Simulation summary

1. N vacancy with added F near the interface of h-BN on monolayer WSe2, 1.9 Å into the h-BN from interface 1: r²SCAN+rVV10 (remark: one site in one model; includes a wider rearrangement of the stack; not checked against measurements) E_bind of F (isolated-atom reference, positive = stable against loss of the atom), same charge +1 with and without the atom 4.11 eV
2. SiO2 on Si0.5Ge0.5(001) strained to Si, Si dangling bond (backed by two Si and one Ge, a centre of the Pb family) with added F near the interface, 0.9 Å into the Si0.5Ge0.5 from interface 1: hybrid DFT (HSE06) (remark: one site in one model; the site was built around H, so may be tight; a lower structure may be missing; the passivant doesn't stay bonded at the defect; the defect moves or rebonds away from this site; its rebonding leaves an atom further out short of a bond; not checked against measurements) E_bind of F (isolated-atom reference, positive = stable against loss of the atom), same charge -1 with and without the atom 3.62 eV